the gas-phase reaction ScCl2(NiPr2) → ScCl2 + NiPr2 / ωB97M(2)//PBE0-D3(BJ) (remark: not checked against measurements) / bond dissociation energy at 298 K (as an enthalpy): 390.8 kJ mol⁻¹
gas-phase reaction IrCp(CO)(CNMe) → IrCp(CNMe) + CO, CNMe: methyl isocyanide / ωB97M-V//PBE0-D3(BJ) (remark: not checked against measurements; a ground state's spin is unsure) / bond dissociation energy at 298 K (as an enthalpy): 273.3 kJ mol⁻¹ / reaction free energy at 298 K and 1 bar: 220 kJ mol⁻¹ / reaction free energy at 500 K and 1 bar: 183 kJ mol⁻¹ / reaction free energy at 700 K and 1 bar: 147 kJ mol⁻¹
gas-phase reaction WCl5(OtBu) → WCl5 + OtBu / r²SCAN-D4//PBE0-D3(BJ) (remark: not checked against measurements; spin-orbit coupling is treated only roughly) / bond dissociation energy at 298 K (as an enthalpy): 293.6 kJ mol⁻¹
gas-phase reaction Pt(CO)3(NH3) → Pt(CO)2(NH3) + CO / ωB97M-V//PBE0-D3(BJ) (remark: not checked against measurements) / bond dissociation energy at 298 K (as an enthalpy): 56.3 kJ mol⁻¹ / reaction free energy at 298 K and 1 bar: 10 kJ mol⁻¹ / reaction free energy at 500 K and 1 bar: -23 kJ mol⁻¹ / reaction free energy at 700 K and 1 bar: -55 kJ mol⁻¹
gas-phase reaction BCl2Br → BCl2 + Br / CCSD(T)//PBE0-D3(BJ) (remark: not checked against measurements) / bond dissociation energy at 298 K (as an enthalpy): 414.0 kJ mol⁻¹
gas-phase reaction Rh(hfac)(C2H4)2 → Rh(C2H4)2 + hfac, hfac: hexafluoroacetylacetonato / ωB97M(2)//PBE0-D3(BJ) (remark: not checked against measurements) / bond dissociation energy at 298 K (as an enthalpy): 424.6 kJ mol⁻¹
gas-phase reaction Si(NMe2)3 → Si(NMe2)2 + NMe2 / r²SCAN-D4//PBE0-D3(BJ) (remark: not checked against measurements) / bond dissociation energy at 298 K (as an enthalpy): 196.4 kJ mol⁻¹
gas-phase reaction Ir(EtCp)(CO)2 → Ir(EtCp)(CO) + CO / CCSD(T)//PBE0-D3(BJ) (remark: not checked against measurements; a ground state's spin is unsure) / bond dissociation energy at 298 K (as an enthalpy): 282.3 kJ mol⁻¹
the gas-phase reaction HfCl3(Me-amd) → HfCl2(Me-amd) + Cl, Me-amd: N,N'-dimethylacetamidinato / PBE0-D3(BJ) (remark: not checked against measurements) / bond dissociation energy at 298 K (as an enthalpy): 496.0 kJ mol⁻¹ / ΔS_rxn at 298 K and 1 bar: 123 J/(mol K)
gas-phase reaction CoCp(CO)2 → Co(CO)2 + Cp / r²SCAN-D4//PBE0-D3(BJ) (remark: not checked against measurements) / bond dissociation energy at 298 K (as an enthalpy): 367.7 kJ mol⁻¹
gas-phase reaction GeH2(OH2) → GeH2 + H2O / PBE0-D3(BJ) (remark: not checked against measurements) / bond dissociation energy at 298 K (as an enthalpy): 54.1 kJ mol⁻¹ / ΔS_rxn at 298 K and 1 bar: 114 J/(mol K)
the gas-phase reaction W(OEt)6 → W(OEt)5 + OEt / ωB97M(2)//PBE0-D3(BJ) (remark: not checked against measurements) / bond dissociation energy at 298 K (as an enthalpy): 321.6 kJ mol⁻¹